Calculated properties

At the r2SCAN+rVV10 shifted to the HSE06 gap level, Rb2Tl3InCl6 (#12) shows a threshold energy for direct absorption of 1 per micrometer of 3.23 eV, a calculated excess of the optical onset over the energy gap of 0.04 eV, a threshold energy for direct absorption of 10 per micrometer of 4.01 eV, an optical absorption coefficient for vertical transitions at a wavelength of 589 nm of 0.00 per μm and a maximum theoretical PV efficiency for a 0.5-micrometer-thick absorber (direct absorption only) of 2.6 %.